[r²SCAN+rVV10] tetragonal Ga4MnMgSe8 (102) (P-4, no. 81), MgGa2Se3 termination above Se and, on the other side, Se termination above MnGa2Se3: mean surface energy = 0.67 J/m², filled surface states above valence top = 0.77 eV, mean tensile surface stress averaged over directions = 0.2 N/m
[r²SCAN+rVV10] monoclinic Zn2MgTe3 (101) (Cc, no. 9), Zn2MgTe3 termination above Zn2MgTe3: mean surface energy = 0.44 J/m², mean tensile surface stress averaged over directions = 0.3 N/m
[r²SCAN] tetragonal CrTi4Si3 (110) (I4/mcm, no. 140), 2 Ti termination above Si and, on the other side, Cr2Si2 termination above 2 Ti: mean surface energy = 2.31 J/m², mean tensile surface stress averaged over directions = 1.0 N/m
[r²SCAN] Heusler Ni2NbGa (Fm-3m), (100) surface, ending in 2 Ni over NbGa and, on the other side, ending in NbGa over 2 Ni: mean surface energy = 2.43 J/m², mean tensile surface stress averaged over directions = 3.3 N/m
[r²SCAN] triclinic CuZr6O (010) (P-1, no. 2), Cu termination above Zr and, on the other side, Zr termination above Zr and Zr: mean surface energy = 1.78 J/m², mean tensile surface stress averaged over directions = 1.1 N/m
[r²SCAN] tetragonal NbTbBa2O6 (001) (I4/m, no. 87), O termination above 2 Ba and, on the other side, TbNbO4 termination above O: mean surface energy = 1.07 J/m², filled surface states above valence top = 0.74 eV, mean tensile surface stress averaged over directions = 1.5 N/m
[r²SCAN] monoclinic ordered CuGaSe0.5S1.5 (001) (C2, no. 5), S termination above Ga and, on the other side, Cu termination above Se: mean surface energy = 0.54 J/m², mean tensile surface stress averaged over directions = 0.1 N/m
[r²SCAN] cubic ordered Zr0.25Ti0.75N (100) (Pm-3m, no. 221), Ti2N2 termination above ZrTiN2 and, on the other side, ZrTiN2 termination above Ti2N2: mean surface energy = 1.45 J/m², mean tensile surface stress averaged over directions = 3.4 N/m